Task: estimate the RPBE//rev-vdW-DF2 result for Ni(iPr-dad)2 adsorbed on Ni/Si-terminated NiSi(111) precovered with 3.9 I per nm² (1.54 nm² cell, iPr-dad: 1,4-diisopropyl-1,4-diazabutadiene) (remark: the same calculation in rev-vdW-DF2 missed its lab check on clean surfaces; it binds differently on the clean surface).
Answer: change in adsorption energy from the clean surface (positive if weaker) -0.30 eV

Task: estimate the RPBE//rev-vdW-DF2 result for SiH(CH<sub>3</sub>)<sub>3</sub> on Ir(111) in the presence of preadsorbed acac (3.1 ligands/nm²) (1.61 nm² cell, acac: acetylacetonate) (remark: the same calculation in rev-vdW-DF2 missed its lab check on clean surfaces; it may split as it lands; the layer has a lower arrangement that the search missed; the search may have missed a lower arrangement of the layer; the clean surface's cell may differ in width).
Answer: change in adsorption energy from the clean surface (positive if weaker) -0.03 eV

Task: estimate the RPBE//rev-vdW-DF2 result for AlH<sub>3</sub>(N(CH<sub>3</sub>)<sub>3</sub>) on the Al-covered Mo(110) surface (14.3 Al nm⁻²) (periodic surface cell of 1.12 square nanometres) (remark: the same calculation in rev-vdW-DF2 missed its lab check on clean surfaces; an adsorbed state may be short-lived; it may split as it lands).
Answer: change in adsorption energy from the clean surface (positive if weaker) 1.76 eV

Q: What does rev-vdW-DF2 give for Ru(Me-amd)2(CO)2 adsorbed on Ru(10-15) precovered with 5.9 CH3 per nm² (1.69 nm² cell, Me-amd: N,N'-dimethylacetamidinate) (remark: this method missed its lab check on clean surfaces; the layer rearranges into a higher form than its reference, and a lower one may exist; an adsorbed state may be short-lived; the search may have missed a lower arrangement of the layer)?
A: The change in adsorption energy from the clean surface (positive if weaker) is 3.65 eV.

Q: What does r2SCAN+rVV10//rev-vdW-DF2 give for NH2 adsorbed on Rh(211) precovered with 1.7 (Cp) per nm² (1.78 nm² cell) (remark: the same calculation in rev-vdW-DF2 missed its lab check on clean surfaces; the search may have missed a lower arrangement of the layer; the slab's lower magnetic state isn't used; the clean surface's cell may differ in width)?
A: The change in adsorption energy from the clean surface (positive if weaker) is 0.08 eV.

Q: What does rev-vdW-DF2 give for adsorbed SiHCl<sub>2</sub> on a CoSi(100) surface terminated by cobalt and silicon and already carrying 2.6 acetylacetonate ligands per square nanometer (1.56 nm² cell, acac: acetylacetonate) (remark: this method missed its lab check on clean surfaces; the clean surface's cell may differ in width)?
A: The change in adsorption energy from the clean surface (positive if weaker) is 0.50 eV.